Computed values

GGA-PBEsol run on IrPt2Ni5Si8 [Pm], +2.4% biaxial strain in the (001) plane finished: average volume per atom = 13.3 Å³/atom
PBEsol+D3(BJ) run on trigonal ordered Mg0.5Zn0.5Se [P3m1], +0.8% equibiaxial strain in (0001) finished: average volume per atom = 24.4 Å³/atom